Simulation summary

crystal; theory; remark; reaction energy at infinite separation of the adsorbed species [eV]
reaction Mo(N(CH3)2)2* + H* → Mo(N(CH3)2)* + HN(CH3)2* on Mo(321); r2SCAN+rVV10//rev-vdW-DF2; this method puts whole depositions too far uphill; 0.86